Computed values

crystal & symmetry & case & theory & result \\
\hline
monoclinic AlAgSr$_{2}$As$_{2}$Se & P2/m & - & DFT-HSE06 & theoretical E$_g$^dir 1.15 eV; volumetric mass density 5.02 g/cm3 \\
orthorhombic ErScNi & #62 & (210) facet, spin-unpolarized & DFT-r2SCAN & electron work function 3.40 eV \\